Calculated properties

We ran DFT (LDA) on Ti4Zr4BiSb3 [#38] (remark: doubtful: it includes the strain energy of another functional's geometry) and found that its mixing enthalpy with respect to I4/mmm TiZrBi and I4/mmm TiZrSb is 2.227 meV/atom. When Ti2Zr2BiSb [#63] is calculated with SOGGA (remark: doubtful: the cell and its end members may not have kept one structure), the mixing enthalpy with respect to I4/mmm TiZrBi and I4/mmm TiZrSb is 4.374 meV/atom.